First-principles data

r2SCAN+rVV10 run on Ir(111)-(2×2) with 0.25 ML of O in fcc sites, surface O atom (bonded to Ir, and to B of the adsorbate; 0.8 Å above the adsorbate-free surface's top heavy atom) beside reacted B2H6 (split into B2H4 (on Ir and O) and 2 × H (on Ir)), coverage 0.98 per nm² (remark: other products may be lower) finished: oxygen–iridium bond length = 2.02 Å, interatomic distance of the O-B bond (substrate to adsorbate) = 1.35 Å